DFT results

We ran HISS on Fe₉Ge (space group C2/m) and found that its net magnetic moment μ is 2.49 Bohr magnetons per atom. When SrAl₂Te₄ (space group I422) is calculated with r2SCAN-L, the atomic volume is 33.5 Å^3/atom. We ran r2SCAN meta-GGA on NbWAl (space group Imma) and found that its atomic volume is 16.5 Å^3/atom. We ran PET-MAD-S 1.6 (machine-learned potential) on Mg₂Y₂ZnAu₃ (space group I4mm) (remark: without LO-TO splitting) and found that its highest optical phonon frequency at Γ is 235 cm⁻¹. When ZrMoS₄ (space group Pm) is calculated with rVV10, the lowest zone-center optical phonon frequency (negative if imaginary) is 107.2 cm⁻¹. We ran r2SCAN meta-GGA on MoIr (space group Cmmm) and found that its DOS within ~0.2 eV of EF is 0.815 states/eV per atom, its avg. Fermi velocity vF is 3.877 10⁵ m/s, its direction-averaged ωp is 5.480 eV and its direction-averaged resistivity scaling figure of merit (ρ0λ) is 8.226 10⁻¹⁶ Ω m². When La₂YLuPSbBi₂ (space group Pm) is calculated with r2SCAN meta-GGA, the mean separation ⟨d⟩ between yttrium and its 6 closest neighbors is 3.176 Å and the mean separation ⟨d⟩ between lutetium and its 6 closest neighbors is 3.118 Å. We ran DFT (PBEsol) on cubic calcium fluoride and found that its enthalpy of formation is -3.96 eV atom⁻¹. Experimentally, it has a formation enthalpy of -1219.6 kJ/mol. We ran SCAN+rVV10 on Cd₅ZnSe₂Te₄ (space group P3m1) and found that its calculated lowest direct band-gap energy E_dir is 0.600 eV. We ran vdW-DF-cx on LiZrRuBi (space group F4̄3m) and found that its atomic volume is 17.5 Å^3/atom. When W₃Fe₅ (space group P4/mmm) (at p = 3 GPa) is calculated with DFT-LDA, the atomic volume is 12.1 Å^3/atom. We ran DFT-LDA on ZnZrRh (space group P4/nmm) and found that its atomic volume is 15.6 Å^3/atom. When Ru₃HgSiGe (space group I4/mmm) is calculated with rev-vdW-DF2, the DOS within ~0.4 eV of EF is 0.631 states/eV per atom. We ran DFT (PBEsol) on Ti₂NbCu (space group Fm3̄m) (at the lattice parameters of Ti₂NbPd) and found that its calculated energy gap is 0.00 eV. We ran PBEsol+D3(BJ) on Na₄BaSb₂ (space group R3̄m) and found that its enthalpy of formation is -0.63 eV atom⁻¹. We ran DFT (PBEsol) on Sc4NS3 (space group Cmmm) and found that its ρ(300 K) is 29.7 μΩ cm. When tetragonal perovskite strontium hafnate ((100)-plane biaxial strain: +3%) is calculated with r2SCAN meta-GGA, the atomic volume is 14.2 Å^3/atom. When rock-salt chromium monocarbide is calculated with AM05, the DOS within ~0.4 eV of EF is 0.916 states/eV per atom, the spin polarisation in the vicinity of the Fermi level is 43.08 % and the maximum spin magnetic moment on a single atom is 1.184 μB. When Mg₆SnO₈ (space group Fm3̄m) is calculated with HSE06 hybrid DFT, the calculated lowest direct band-gap energy E_dir is 5.572 eV. We ran HSE06 hybrid DFT on WVGeSi₃ (space group Amm2) and found that its calculated energy gap is 0.00 eV. We ran HSE06 hybrid DFT on PbCd₂Te₃ (space group Pmn2₁) and found that its atomic volume is 38.8 Å^3/atom. When ZrSe₂I₂ (space group C2/m) (under biaxial strain of +2% in the (001) plane, other dimensions fixed) is calculated with GW (G0W0 from r2SCAN), the calculated lowest direct band-gap energy E_dir is 2.392 eV. When Nb₂Os₃Sn₂ (space group R3m) is calculated with mBEEF, the atomic volume is 17.4 Å^3/atom. When Ba₂CaAu (space group P4/mmm) is calculated with WC, the DOS within ~0.2 eV of EF is 1.103 states/eV per atom and the avg. Fermi velocity vF is 3.122 10⁵ m/s.